Simulation summary

IrOBr2 + Br⁻ channel of DEA to gaseous IrOBr3 by B2GP-PLYP-D3(BJ)//ωB97X-D3(BJ) (remark: not checked against measurements) -> thermochemical reaction threshold ΔE(0 K) -1.30 eV
non-crystalline In–Ga–Zn oxide with [In]:[Ga]:[Zn] = 1:4:1, O atom (bonded to 1 In, 1 Ga and 1 Zn; 2.90 Å from the defect) at an O vacancy holding one H (charge +1; as H on metal; the missing O was bonded to 3 Ga; nearest metals Ga at 1.8 Å, Ga at 2.3 Å, Ga at 2.8 Å, Ga at 3.0 Å and Ga at 3.1 Å) by r2SCAN (remark: such values missed their lab check; a learned potential made the glass) -> C_Q(¹⁷O) 5.65 MHz, electric field gradient asymmetry parameter 0.43
cyclo[CH(CH2CH3)CH2CH2CH2CH2CH2]* + * → cyclo[C(CH2CH3)CH2CH2CH2CH2CH2]* + H* over Mo(111) by harmonic transition-state theory on RPBE//rev-vdW-DF2 (remark: the reactant is unbound in this method, so this means little) -> log10 k_fwd (s⁻¹) at 200 °C 3.7, log10 k_fwd (s⁻¹) at 300 °C 5.2, log10 k_fwd (s⁻¹) at 400 °C 6.3
NF3 adsorbed on Ge(100)-(2×1), with one Cl on each dimer atom, coverage 0.78 per nm², reacted: split into NF2 (on Ge) and F (on Ge), 1 F-N bond opened by RPBE-D3//r²SCAN+rVV10 (remark: not checked against measurements; other products may be lower) -> E_ads for reactive adsorption from the gas phase (negative if exothermic) -0.72 eV
non-crystalline In–Ga–Zn oxide with [In]:[Ga]:[Zn] = 1:2:1, O atom (bonded to 2 In and 2 Zn; 3.00 Å from the defect) at interstitial H (charge -1; as a hydroxyl; nearest metals Zn at 2.3 Å, Ga at 2.4 Å, Zn at 2.9 Å, In at 2.9 Å and Ga at 3.0 Å) by r2SCAN (remark: not checked against measurements; a learned potential made the glass; metals trap two of the electrons, and in HSE06 such forms are almost never as stable as charge +1; includes a lasting rearrangement of the glass; without the cell's charged background, about 0.2 eV higher per unit of positive charge; with the core hole its sign may differ) -> ΔEB(O 1s, initial state) with respect to the pristine-film O average 0.03 eV, initial-state O 1s core-level binding energy shift relative to the same atom in the defect-free structure -0.01 eV
orthorhombic hafnium oxide (Pca2_1), As_O defect, site 4a, local environment Hf: 3, O: 1, mean bond length at the site 2.21 Å by DD-RSH-CAM -> distance between As and its nearest neighbor O in the +5 charge state 1.76 Å, arsenic displacement from the lattice site in the +5 charge state 1.31 Å, distance between As and its nearest neighbor O in the +3 charge state 1.80 Å, arsenic displacement from the lattice site in the +3 charge state 1.01 Å, distance between As and its nearest neighbor O in the +1 charge state 1.93 Å, arsenic displacement from the lattice site in the +1 charge state 0.18 Å
non-crystalline Hf2Si2O5N2, reaction Hf-N + NH3 → Hf-NH2 + H-N of one molecule with one Hf-N bond, one site selected for low TS energy, d(Hf–N) = 2.06 Å, attacked Hf with 3 O and 2 N neighbors, leaving N with 4 Hf, ∠Hf–N–Hf = 94°, 103°, 136° from the attacked bond by PBE0-D3(BJ) on r²SCAN+rVV10 geometries (remark: barely checked against measurements; a learned potential made the glass; other bonds change too; probably about 0.2 eV too low, to judge by coupled cluster on molecules; the search is unsure in glasses with a metal; the attacked bond doesn't fully break) -> energy of the transition state with respect to the separated reactants (free molecule and glass) 0.06 eV, activation energy relative to the molecule's lowest-energy state next to the bond 1.52 eV
Ir(111) surface with a 1/4 ML (2×2) oxygen overlayer in fcc hollow sites, surface O atom (bonded to 3 Ir, and to Al of the adsorbate; 0.1 Å above the adsorbate-free surface's top heavy atom) beside intact adsorbed AlCl3, areal coverage of 0.98 per square nanometer by PBEsol ΔSCF on r²SCAN+rVV10 geometries (remark: its lab check passed, but had no case like this) -> O 1s BE (vs. EF, one-point calibration to experiment) 530.85 eV
reaction Rh(acac)3* → Rh(CH3C(O)CHC(CH2)O)(acac)2* + H* on Rh(111) precovered with 2.5 CH3 per nm², 1.57 nm² cell, acac: acetylacetonate by optB88-vdW//rev-vdW-DF2 (remark: the same calculation in rev-vdW-DF2 missed its lab check on clean surfaces' barriers; the search may have missed a lower arrangement of the layer; any barrier to entering the layer is left out) -> apparent activation energy relative to the gas-phase reactant -2.18 eV
Ru(0001) (clean surface), trichloro(propyl)silane adsorbed, surface cell area 1.01 nm² by transition-state theory on r²SCAN+rVV10 -> Arrhenius activation energy of molecular desorption at 250 °C 1.04 eV, log10 of the desorption prefactor of the molecularly adsorbed species in s⁻¹ at 250 °C 17.7, log10 of the rate constant for non-dissociative desorption in s⁻¹ at 150 °C 5.3, log10 of the rate constant for non-dissociative desorption in s⁻¹ at 250 °C 7.7, log10 of the rate constant for non-dissociative desorption in s⁻¹ at 350 °C 9.3, log10 of the rate constant for non-dissociative desorption in s⁻¹ at 450 °C 10.4
alpha-AlF3 (R-3c), interstitial As by HSE06 (remark: the guest may have taken a host atom's site; this charge state isn't settled) -> distance between As and its nearest neighbor F in the 0 charge state 1.77 Å, distance between As and its nearest neighbor Al in the -2 charge state 2.28 Å
cubic MoZn7 (Fm-3m), r2SCAN-optimized geometry by r²SCAN with spin–orbit coupling + Boltzmann transport with a constant mean free path (remark: the same calculation in r2SCAN missed its lab check) -> ordinary Hall coefficient for ωcτ ≪ 1 at 295 K (RH < 0 for electrons) -2.61 ×10⁻¹⁰ m³/C